With r2SCAN+SOC, we obtain for V<sub>3</sub>PtN (C2/m) (remark: doubtful: it includes the strain energy of another functional's geometry) a ΔH<sub>f</sub> of -0.83 eV per atom.
Calculations on silver on the manganese site (Ag<sub>Mn</sub>) in MnFePd<sub>3</sub>Ni<sub>3</sub> (P4mm) (1 in 4) with DFT (PBEsol) yield an electronic density of states near the Fermi level (within about 0.4 eV) of 0.825 states/eV per atom, a spin polarisation of the electronic states near the Fermi level of -30.56 %, a net spin magnetization integrated over the cell of 33.92 μ_B and a largest atomic spin magnetic moment of 3.700 μ_B.
With HSE06 hybrid DFT, we obtain for the (010) surface of Mg2FeGa3 (Cmcm) (8.5 Å film) (remark: doubtful: it includes the strain energy of another functional's geometry) a γ<sub>surf</sub> of 1.08 J/m².
Calculations on Ta2NbMo5 (I4/mmm) with SevenNet-l3i5 (machine-learned potential) yield a ΔH<sub>f</sub> of -0.18 eV per atom.
With rVV10, we obtain for FeCl4 (Cmmm) a largest atomic spin magnetic moment of 1.659 μ_B.
With PBEsol+DMFT, we obtain for cobalt on the iron site (Co<sub>Fe</sub>) in FeCu<sub>4</sub>S<sub>4</sub> (I-42m) (1 in 4) a largest screened d-shell local moment in the paramagnetic phase of 2.853 μ_B and a maximum short-time (τ = 0) d-shell moment of 3.050 μ_B.
With WC, we obtain for a neutral Zr vacancy (site 3 of 4) in Hf3Zr4TiN8 (Cm) (48-atom cell, from the pure elements) (remark: doubtful: it includes the strain energy of another functional's geometry) a formation energy E<sub>f</sub> of 3.39 eV.
Calculations on the TaCrN(10-10) surface (P31m) (17.5 Å film) with DFT-LDA yield an electronic density of states near the Fermi level (within about 0.2 eV) of 0.766 states/eV per atom.
With HSE06 hybrid DFT, we obtain for Mn<sub>2</sub>HfWO<sub>8</sub> (Cmmm) (remark: not the ground state) a cell volume per atom of 11.5 Å³/atom.
With r2SCAN+rVV10, we obtain for Sb substituting for Bi in BaCuBiTe3 (P-1) (1 in 6) (remark: doubtful: it includes the strain energy of another functional's geometry) a substitution energy of 0.41 eV.
Calculations on Sc2Se (I4/mmm) with r2SCAN+SOC yield an electronic density of states near the Fermi level (within about 0.4 eV) of 0.738 states/eV per atom.
With HSE06 hybrid DFT, we obtain for the Au<sub>2</sub>Ag<sub>7</sub>Ga<sub>2</sub>(110) surface (C2/m) (4.6 Å film) a calculated band gap of 0.00 eV.
With DFT (PBEsol), we obtain for a neutral vacant indium site (Va<sub>In</sub>) (next to 10 Ca and 2 In) in Ca<sub>7</sub>In<sub>3</sub>O<sub>2</sub> (Cmmm) (24-atom cell) (remark: doubtful: it relaxed to a cell whose proportions differ from the given one's by over 8%) an electronic density of states near the Fermi level (within about 0.4 eV) of 0.440 states/eV per atom.
With HSE06+D3, we obtain for chlorine on the sulfur site (Cl<sub>S</sub>) (site 2 of 3) in phosphorus pentasulfide (C2/c) (1 in 40) a cell parameter a of 12.51 Å, a lattice parameter b of 6.555 Å, a unit cell dimension c of 9.953 Å, a mean separation between the doped site and its nearest neighbour (NN) of 2.004 Å and a ΔV/V (per-atom volumes) of 2.486 %.
Calculations on Ru substituting for Zn in chalcopyrite ZnSiP2 (I-42d) (10% Ru) with r2SCAN meta-GGA yield a net spin magnetization integrated over the cell of 2 μ_B and a largest atomic spin magnetic moment of 0.870 μ_B.
With BEEF-vdW, we obtain for a neutral Zn vacancy in Nb4Ru5Zn (P4/mmm) (40-atom cell) an electronic density of states near the Fermi level (within about 0.4 eV) of 0.995 states/eV per atom.